r2SCAN+rVV10 gives tetragonal Ba$_2$SrSbN (P4/mmm) a minimum strontium–nitrogen bond distance d$_{min}$ of 2.61 Å, a minimum barium–nitrogen bond distance d$_{min}$ of 2.73 Å and a minimum barium–antimony bond distance d$_{min}$ of 3.78 Å.